| Compound | Space group | System | Theory | Remark | Result |
|---|---|---|---|---|---|
| cubic GaTi3 | #223 | neutral hydrogen interstitial, 32-atom supercell | DFT-HSE06 | - | density of states within about 0.4 eV of the Fermi level 0.926 states/eV per atom |
| VSnO2 | R-3m | Bi substituting for Sn, 1 in 7 | DFT-r2SCAN | doubtful: the run may have ended in a false, metastable or unconverged electronic or spin state | density of states within about 0.4 eV of the Fermi level 0.439 states/eV per atom; spin polarisation near the Fermi level 72.79 %; net spin moment of the cell 13.69 μB; largest spin moment on one atom 1.670 μB |
| TiV7 | R-3m | neutral V vacancy (next to 1 Ti and 13 V), 32-atom cell | AM05 | - | density of states within about 0.4 eV of the Fermi level 1.541 states/eV per atom |
| B2 PdAl | Pm-3m | Ni substituting for Pd, 1 in 16 | HSE12s | - | density of states within about 0.4 eV of the Fermi level 0.278 states/eV per atom |